crystal & case & method & magnetic moment summed over the atomic spheres of the OSiCl$_3$ at 100.59 fs [Bohr magnetons] & magnetic moment summed over the atomic spheres of the OSiCl$_3$ at 122.88 fs [Bohr magnetons] & magnetic moment summed over the atomic spheres of the OSiCl$_3$ at 145.61 fs [Bohr magnetons] \\
\hline
α-quartz (SiO$_2$) (0001) with 9.7 geminal SiOH/nm², 9.7 OH/nm² replaced by Cl & recoil ejection of OSiCl3 from the surface, single 21.11 eV recoil event, entire OSiCl$_3$ fragment knocked perpendicularly away from the surface, initially held by 1 O–Si bond with its O atom 2.95 Å lower than the highest atom, lateral cell area 1.44 nm², 0 K & r²SCAN molecular dynamics & 0.36 & 0.71 & 0.81 \\